| crystal | space group | system | measured | functional | remark | result |
|---|---|---|---|---|---|---|
| Sn₃InIr₂Ca₂ | Cm | (010) facet, slab thickness = 10.8 Å | - | r2SCAN+D3(BJ)-ATM | - | D(E) averaged from about 0.2 eV below to about 0.2 eV above EF 0.549 states/eV per atom |
| Cd₃BeTeSe₃ | R3m | - | - | DFT-PBEsol | doubtful | average high-frequency dielectric constant 7.885; n∞ (orientational average) 2.808 |
| Sc4BiAsSe2 | P2/m | S substituting for Se (site 2 of 2), 1 in 8 | - | DFT (r2SCAN) | - | D(E) averaged from about 0.4 eV below to about 0.4 eV above EF 0.432 states/eV per atom |
| Zr6RhBi2 | P-62m | Pb substituting for Bi, 1 in 6 | - | DFT (LDA) | - | D(E) averaged from about 0.4 eV below to about 0.4 eV above EF 0.946 states/eV per atom |
| L12 Fe3Ga | Pm-3m | (311) surface, 6.5 Å film | - | DFT (r2SCAN) | - | net magnetic moment μ 1.97 μ_B/atom |
| Au₃Pd | Pmm2 | neutral missing Au atom (v_Au) (site 1 of 3), 32-atom simulation cell | - | optPBE-vdW | - | D(E) averaged from about 0.4 eV below to about 0.4 eV above EF 0.392 states/eV per atom |
| Fe4Pt2Pd2Ni | - | (100) film, about 11 Å thick (on the ordered crystal's own axes), with Ag for the outermost Pd | - | rMS-RPBEl | - | electron work function 4.14 eV |
| zinc-blende ZnO | - | As substituting for O (As_O), 1 out of 16 | undoped ZnO (zinc blende, F-43m): band gap 3.27 eV | LAK | doubtful | calculated largest spacing between adjacent energy levels near the Fermi level 0.595 eV |
| PdCoY₂C | P4/mmm | Zn substituting for Pd (Zn_Pd), 1 out of 6 | - | TASK | - | D(E) averaged from about 0.4 eV below to about 0.4 eV above EF 0.404 states/eV per atom |
| VTiSc₂O₆ | R3 | neutral missing Sc atom (Va_Sc) (site 2 of 2), 40-atom simulation cell | - | DFT (LDA) | not the ground state | total magnetization of the cell 9 μB; maximum site-projected spin moment 1.442 μB |
| Zn₂MgSr₅ | Fmmm | neutral missing Mg atom (v_Mg), supercell size: 32 atoms, reference: pure elements | - | DFT (r2SCAN) | - | ΔEf 0.47 eV |
| 2H-tantalum(IV) selenide | P6₃/mmc | - | - | r2SCAN+rVV10 | - | D(E) averaged from about 0.4 eV below to about 0.4 eV above EF 0.629 states/eV per atom |
| Bi₂Sb₄SeTe₈ | Cm | two-dimensional crystal, 2 monolayers | - | HSE06+D3 | - | nearest-neighbor distance averaged over all atoms 2.970 Å; vertical distance between the top and bottom atoms 17.77 Å; average layer-to-layer distance 10.32 Å |
| Ir (iridium) | - | - | - | DFT-PBEsol | - | D(E) averaged from about 0.4 eV below to about 0.4 eV above EF 0.934 states/eV per atom |
| ordered Co₃Ga₂Sn₁.₅Ge₀.₅ | C2 | - | - | hybrid DFT (HSE06) | - | D(E) averaged from about 0.4 eV below to about 0.4 eV above EF 0.198 states/eV per atom; spin polarisation near the Fermi level -1.25 %; maximum site-projected spin moment 1.071 μB |
| WZrMn₂O₈ | Cmmm | (010) facet, slab thickness = 7.0 Å | - | DFT (r2SCAN) | not the ground state | surface formation energy 0.30 J/m² |
| Y8SiSe3S4 | R-3m | Te substituting for Se, 1 in 6 | - | DFT (r2SCAN) | - | cell length a 8.059 Å; length of lattice vector c 19.70 Å; mean dopant-site bond length (CN = 6) 3.026 Å; volume change per atom 1.467 % |
| Cd₂SePo | I4̄2d | - | - | HISS+SOC | - | volume per atom 33.0 Å3/atom |
| WGeAs | C2/m | - | - | DFT (r2SCAN) | - | smallest interatomic separation 2.427 Å |
| Zn₅MnZr₂Hf₄ | Cm | - | - | DFT-PBEsol | - | volume per atom 17.1 Å3/atom |
| Ba2Ca7 | P-31m | (10-11) surface, 10.1 Å film | - | DFT-PBEsol | - | surface formation energy 0.51 J/m² |
| SnPb₅Se₆ | Amm2 | two-dimensional crystal, 2 monolayers | - | rSCAN | doubtful | electron affinity (EA) 3.06 eV |
| Hg₂Pd₂La | Fmmm | - | - | DFT-PBEsol | - | volume per atom 21.7 Å3/atom |
| CaBi2O4 | R-3m | sheet, 1 layer | - | DFT (LDA) | - | calculated energy gap 2.95 eV |